Simulation summary

Compound  Case  Theory  Remark  Reacting H-C distance at the transition state [Å]  Reacting Ru-O distance at the transition state [Å]  Reacting O-H distance at the transition state [Å]  Reacting Ru-C distance at the transition state [Å]
methylated a-SiO₂ (SiOCH model) with 2.8 Si-CH₃ and 1.4 OH per nm²  reaction O-H* + Ru(tmm)(CO)3 → O-Ru(CO)3(tmm·H)* (Ru(tmm)(CO)3 = tricarbonyl(trimethylenemethane)ruthenium) at a full inhibitor layer of (dimethylamino)dimethyl(3,3,3-trifluoropropyl)silane (bound by SiMe2(C2H4CF3)(NMe2) + H* → SiC5H10F3* + C2H7N; 0.7 per nm²), 1.45 nm² supercell  r2SCAN+rVV10  an unconfirmed saddle; one patch of a glass that a learned potential made; the slab may have a lower form  1.52  2.24  1.13  3.31